* pristine Mo(110), reaction Ru(tmm)(CO)3 → Ru(tmm)(CO)2* + CO* (Ru(tmm)(CO)3 = tricarbonyl(trimethylenemethane)ruthenium) at a full inhibitor layer of (dimethylamino)trimethylsilane (bound by SiMe3(NMe2) → SiC5H14N* + ½ H2; 2.0 per nm²), less one molecule per cell,, 1.54 nm² cell, gas at 10 Pa: transition-state theory on r2SCAN+rVV10 (remark: not checked against measurements; from a constrained structure, not a true saddle; with estimated vibrations) k_B T² d ln k/dT for the reaction from the adsorbed state at 250 °C 0.60 eV, log10 of the pre-exponential factor for the reaction from the adsorbed state in s⁻¹ at 250 °C 13.1, lg(k/s⁻¹) for the reaction starting from the adsorbed state, 250 °C 7.3, log10 of the back-reaction rate constant in s⁻¹ at 250 °C 12.3, log₁₀ of the forward reaction rate per surface site (s⁻¹) at 250 °C, back reaction ignored 4.2
* an isolated pair of neutral B and S atoms, lowest electronic state found, relative to the separate atoms: scalar-relativistic CCSD(T) (remark: not checked against measurements) E_int at R = 1.3 Å -2.055 eV, E_int at R = 1.4 Å -4.265 eV